Simulation summary

formula, system, functional, remark, Hf-177 isotropic HFCC [MHz], ¹⁷⁷Hf dipolar HFC A_dip (A∥ = A_iso + 2A_dip) [MHz]
monoclinic hafnium(IV) oxide, "substitutional Ta on the Hf site neighboring substitutional Ca on the Hf site, charge 0, spin 1/2, about C1 symmetry, nucleus: Hf with 7 O at 2.04 to 2.26 Å, 3.98 Å from the atom with the most spin", DD-PBE0 on HSE06 geometries, this charge is never the stable one; the isotropic part lacks core polarization, 7.47, 3.24